First-principles data

## WSiC₂(112̄0) [#186], 7.7 Å thick film
PW91 results
remark: doubtful: it includes the strain energy of another functional's geometry
specific surface energy: 1.92 J m-2

## Li2AgGe [Fm-3m], (110) surface, 6.6 Å film
PET-OMat-S (machine-learned potential) results
specific surface energy: 0.66 J m-2

## orthorhombic ZnSiN₂(100), 5.2 Å thick film
PET-MAD-S 1.6 (machine-learned potential) results
specific surface energy: 1.86 J m-2

## BiNbTe4 [Pmn21], (100) surface, 3.8 Å film
GGA-PBEsol results
specific surface energy: 0.23 J m-2

## Ga2Te3 [Cc], (010) surface, 14.2 Å film
DFT-LDA results
specific surface energy: 0.45 J m-2

## Fe3Ni2 [C2/m], (100) surface, 11.3 Å film
GGA-PBEsol results
remark: doubtful: the cells may differ in a second way, such as a distortion that only some of them made, so their differences needn't come from the stated change
specific surface energy: 2.45 J m-2

## ZrO2 [P42/nmc], (100) surface, 9.0 Å film
GGA-PBEsol results
specific surface energy: 1.51 J m-2
expt.: ZrO2 (tetragonal, P42/nmc): mean surface energy = 0.9 J/m² (powder, nanostructure, surface enthalpy, nanocrystalline, area from XRD crystallite size, oxide melt solution calorimetry)

## chalcopyrite CuGaS₂(110), 7.6 Å thick film
GGA-PBE results
specific surface energy: 0.41 J m-2